| Crystal | System | Functional | Remark | E_b (positive if bound) vs. interstitial H 4.9 Å into amorphous InGa3Zn2O8, E_F at the valence band maximum of amorphous InGa3Zn2O8 [eV] | Hydrogen binding energy with respect to interstitial H 4.9 Å into amorphous InGa3Zn2O8 (positive = bound), Fermi level in the middle of the amorphous InGa3Zn2O8 band gap [eV] | H binding energy relative to interstitial H 4.9 Å into a-InGa3Zn2O8, positive if bound, E_F at the CBM of a-InGa3Zn2O8 [eV] |
|---|---|---|---|---|---|---|
| Ti_Ga with added H near the a-HfO2/a-InGa3Zn2O8 interface | 3.0 Å into the amorphous InGa3Zn2O8 from interface 1 | r²SCAN | one site in one model; includes a wider rearrangement of the stack; not checked against measurements | 0.05 | 0.05 | 0.05 |